Simulation summary

When a shorted ferroelectric capacitor with P4mm PbZr0.5Ti0.5O3(001) meeting the terminal Co plane of CoAl(001) at both interfaces (16 cation planes thick, ending in (Zr,Ti)O2 below and PbO above, ordered alloy, CsCl-type CoAl strained to fit the film, abrupt single-domain model) is calculated with PBEsol on r²SCAN+rVV10 geometries (remark: not checked against measurements; an energy is sensitive to spin), the energy difference between the two polarisation directions (upward minus downward) is 0.12 J m-2.
We ran RPBE on r²SCAN+rVV10 geometries on a short-circuited Pt(111)/wurtzite Al0.67Sc0.33N(0001)/Pt(111) capacitor (8 cation planes thick, ordered alloy with zigzag chains of the rarer cation, fcc Pt strained to fit the film, abrupt single-domain model, with 1 N removed and 1 O added for each outermost cation at its top interface) (remark: not checked against measurements) and found that its energy difference between the two polarisation directions (upward minus downward) is 0.53 J m-2.
When a tetragonal PbTiO3(001) thin film (space group P4mm) with aluminum (001) top and bottom electrodes shorted together (16 cation planes thick, ending in TiO2 below and PbO above, fcc Al strained to fit the film, abrupt single-domain model) is calculated with RPBE on r²SCAN+rVV10 geometries (remark: not checked against measurements; an electrode reconstructed), the energy difference between the two polarisation directions (upward minus downward) is -1.77 J m-2.